Crystal; Method; Remark; Log10 of the desorption rate constant in s⁻¹ (200 °C); Log10 of the desorption rate constant in s⁻¹ (300 °C); Log10 of the desorption rate constant in s⁻¹ (400 °C)
SiH3OC(CF3)(CHC(CF3)(O)) on Rh(211); detailed balance with unit sticking on r²SCAN+rVV10//rev-vdW-DF2; "the same calculation in rev-vdW-DF2 missed its lab check on binding energies; some starts fell apart, so it may be short-lived; the slab's lower magnetic state isn't used"; -12.6; -7.1; -3.2
MoO3_ads on molybdenum (110); detailed balance with unit sticking on r²SCAN+rVV10//rev-vdW-DF2; "the same calculation in rev-vdW-DF2 missed its lab check on binding energies; some starts fell apart, so it may be short-lived"; -53.0; -40.7; -32.1
SiCl2/MoSi2(10-11) (hexagonal phase, Si termination); detailed balance with unit sticking on r²SCAN+rVV10//rev-vdW-DF2; "the same calculation in rev-vdW-DF2 missed its lab check on binding energies; some starts fell apart, so it may be short-lived"; -11.2; -6.3; -2.9
CH2NH on a C54 TiSi2(131) surface terminated by both Si and Ti atoms (indexed with a < b < c); detailed balance with unit sticking on RPBE//rev-vdW-DF2; the same calculation in rev-vdW-DF2 missed its lab check on binding energies; 3.2; 5.7; 7.5